DFT results

Formula & System & Theory & Remark & ⟨ECoN⟩ of In & Average In–ligand distance in the first coordination shell [Å] & Average Bader charge on the indium atoms [e] & Mean change in the vectors of bonds distant from the dopant sites [Å] \\
\hline
a free-standing (0001) film of 7 cation layers cut from α (corundum, R-3c) Al2O3 & indexed on a 4.8 × 4.8 × 13.0 Å cell, 2×2 cell, bare, doped with 1 In for Al per 78 Å² cell, dopants in the outermost cation layer & r2SCAN+rVV10 & not checked against measurements & 3.0 & 1.942 & 1.84 & 0.00 \\